Simulation summary

Q: What does r2SCAN give for the (001) surface of LaRuSn in C2/m (5.0 Å film)?
A: The WF is 2.67 eV.

Q: What does PBEsol give for the (11-20) surface of CuO2Br in R-3m (4.7 Å film)?
A: The WF is 5.73 eV.